We ran PBEsol on CaLaPd2Si4 in Amm2 and found that its near-Fermi-level density of states (DOS, window half-width ≈ 0.2 eV) is 0.420 states/eV per atom, its G_Hill is 46.44 GPa, its Hill-averaged Young's modulus is 121.5 GPa, its Hill-averaged Poisson ratio is 0.308, its longitudinal sound speed in the polycrystalline material is 5.478 km/s and its transverse elastic wave velocity in the polycrystal is 2.883 km/s.
We ran r²SCAN on In5PAs4 in R-3m (remark: doubtful) and found that its near-Fermi-level density of states (DOS, window half-width ≈ 0.2 eV) is 0.465 states/eV per atom.